Calculated properties

- monoclinic MgCdZn2O4 (space group No. 6): GW (G0W0 from PBEsol) calculated smallest direct gap 1.717 eV